DFT results

LiMgH3 in R3c, #161
functional: r2SCAN
electronic dielectric permittivity εel (r2SCAN meta-GGA): 3.61

PbGeTeS in Pc, #7
functional: PBE
E_f: -0.30 eV per atom

Sr3CaN2I2 in Cm
functional: r2SCAN
E_f: -1.31 eV per atom

Co2Pt8Ge in P4/mmm
functional: r2SCAN
E_f: -0.16 eV per atom

InGaF6 in R-3, #148
functional: r2SCAN
net spin moment: 0.00 Bohr magnetons per atom

RhPd2H5 in I-4m2, #119
functional: PBEsol
net spin moment: 0.00 Bohr magnetons per atom

Na2SnP4O12 in P4/n, #85
functional: DD-r2SCANH with spin-orbit coupling
calculated band gap: 7.17 eV

WOs4 in P21/m, #11
functional: r2SCAN
incompressibility: 403 GPa

V5B4S4 in P2/m, #10
functional: PBE
largest atomic magnetic moment: 1.10 μ_B
saturation magnetisation μ_0M_s: 0.00 T
absolute DOS spin polarization at EF: 0.0 %
energetic preference for ferromagnetism over the lowest-lying alternative ordering: -24 meV per magnetic atom

Be(BF4)2 in Cc
functional: DD-r2SCANH
lowest direct band-to-band transition energy minus band gap in DD-r2SCANH: 0.03 eV

RbInTe2 in I4/mcm, #140
functional: r2SCAN+rVV10
net spin moment: 0.00 Bohr magnetons per atom

CsCdTl3 in P4/mmm, #123
functional: r2SCAN
E_f: -0.09 eV per atom